{"formula": "zinc blende gallium phosphide", "sg": "F-43m, no. 216", "case": "O-for-P substitution (O(P)), charge +1, atom: P with 4 Ga at 2.30 to 2.39 Å, 4.2 Å from the defect", "xc": "HSE06 ΔSCF on r²SCAN geometries", "remark": "such values missed their lab check, which had only other elements", "binding-energy shift of the P 2p photoemission peak from its position in the defect-free material [eV]": 0.46}
{"formula": "zinc blende indium phosphide", "case": "vacancy–H defect pair (V(P)–Hᵢ), charge +2, atom: P with 4 In at 2.51 to 2.60 Å, 4.2 Å from the defect", "xc": "PBEsol ΔSCF on r²SCAN geometries", "remark": "such values missed their lab check, which had only other elements; one k-point can split like atoms by about 0.3 eV", "binding-energy shift of the P 2p photoemission peak from its position in the defect-free material [eV]": 0.58}
{"formula": "wurtzite GaN", "sg": "P63mc", "case": "F on N's site next to P on N's site, charge 0, atom: P with 4 Ga at 2.22 to 2.28 Å, part of the defect", "xc": "PBEsol ΔSCF on r²SCAN geometries", "remark": "such values missed their lab check, which had only other elements", "P 2p core-level binding energy shift relative to substitutional P on the Ga site in charge state +2 [eV]": -5.67}
{"formula": "4H-silicon carbide", "case": "P–vacancy defect pair (P(Si)–V(C)), 4H polytype, charge +1, on the C site with 4 Si at 1.88 to 1.90 Å and the Si site with 4 C at 1.89 to 1.90 Å, atom: P with 3 C at 1.86 Å, part of the defect", "xc": "PBEsol ΔSCF on r²SCAN geometries", "remark": "such values missed their lab check, which had only other elements", "P 2p core-level binding energy shift relative to substitutional P on the Si site in charge state +1 [eV]": -1.80}